| Formula | Symmetry | System | Functional | Largest long-lived local moment along one axis in paramagnetic DMFT [Bohr magnetons] | Maximum DMFT instantaneous local moment √⟨m_z²⟩ [Bohr magnetons] |
|---|---|---|---|---|---|
| Zn2MnBa2As2O2 | I4/mmm, no. 139 | double counting: fixed, kelvin: 600 | r2SCAN+DMFT at 600 K with a fixed double counting, paramagnetic | 4.71 | 4.74 |